Simulation summary

At the hybrid DFT (HSE06) level, the (11-20) surface of Mg2Zn3S2Te3 [R3m] (8.4 Å film) shows an E_vac − E_CBM of 3.16 eV.
According to hybrid DFT (HSE06), a Sr-for-Ba substitution in Ba2Au4AlGe3 [P-4m2] (25% Sr doping) has a density of states within about 0.4 eV of the Fermi energy of 0.366 states/eV per atom.
At the DFT-PBEsol level, a (010) surface slab of Mn3Fe2Co (film thickness ~8 Å, plane indexed on the ordered lattice, Pt replacing the outermost Mn atoms) (remark: doubtful) shows an average nearest-neighbor distance ⟨dNN⟩ of 2.366 angstrom, a thickness d from the bottommost to the topmost atom of 6.853 angstrom and a distance from a substituent to the closest unsubstituted atom of the slab of 2.493 angstrom.
At the DFT-PBEsol level, La3Sb(111) surface [Pm-3m] (d_slab = 8.5 Å) shows a surface energy σ of 0.86 J/m².
According to PET-MAD-S 1.6 (machine-learned potential), the (0001) surface of BaMg3 [P63/mmc] (8.0 Å film) (remark: doubtful: the cell, or its vacuum, may be too small for this result) has a surface energy σ of 0.52 J/m².
According to N12, Cs2Sb(110) surface [Pnma] (d_slab = 8.8 Å) has an E_vac − E_CBM of 1.11 eV.
At the MACE-MPA-0 (machine-learned potential) level, RhPtNi2 [I-4m2] shows an elastic tensor component C44 of 112.9 GPa, a Poisson's ratio (Voigt–Reuss–Hill average) of 0.323, a longitudinal sound velocity vl (polycrystalline) of 5.166 km/s, a shear sound speed (polycrystalline) of 2.642 km/s and a ΘD (elastic) of 373.4 K.
At the hybrid DFT (HSE06) level, a neutral missing Fe atom in Sc2FePt [Fm-3m] (simulation box of 32 atoms) shows a density of states within about 0.4 eV of the Fermi energy of 0.587 states/eV per atom, a spin polarization near the Fermi level of -36.53 % and a largest local magnetic moment (spin contribution) of 1.928 Bohr magnetons.